Computed values

Crystal	Space group	Case	Theory	Tensile surface stress averaged over directions [N/m]
(100) CuNiFe4O8 surface	C2/m, no. 12	half a layer of Fe2O2 termination above O	r2SCAN+U	0.4
(10-10) FeTi3S6 surface	P-31c, no. 163	half a layer of Fe2S4 termination above Ti3S4	DFT (r2SCAN)	-0.3
(110) La4AsP3 surface	Cmmm, no. 65	half a layer of AsP termination above 2 La	r2SCAN+rVV10	-0.4
(10-10) Tm6CoBi2 surface	P-62m, no. 189	Tm termination above Bi	r2SCAN+rVV10	0.3
(001) Sc2Pt surface	Pnma, no. 62	Sc termination above Pt	DFT (r2SCAN)	0.7
(010) Ag2HgGeTe3S surface	Cm, no. 8	Te termination above Ag	r2SCAN+rVV10	0.3
(100) Ca2Zr3O8 surface	C2/m, no. 12	Ca termination above 2 O	DFT (r2SCAN)	-1.4
CsC2O2	C2/m	(001) surface, ending in Cs over 2 O	DFT (r2SCAN)	0.1
NdOs2Si2	I4/mmm	(101) surface, ending in half a plane of Nd over Os	DFT (r2SCAN)	1.5
(210) TiNiGe surface	Pnma, no. 62	Ge termination above Ti	DFT (r2SCAN)	1.9
(110) Y2B3C2 surface	Cmmm, no. 65	Y termination above B	DFT (r2SCAN)	0.8
(001) ScZr5N6 surface	C2/m, no. 12	half a layer of ScZr2 termination above 3 N	DFT (r2SCAN)	0.2
(01-12) Ti5Si surface	R32, no. 155	half a layer of TiSi termination above Ti	DFT (r2SCAN)	1.3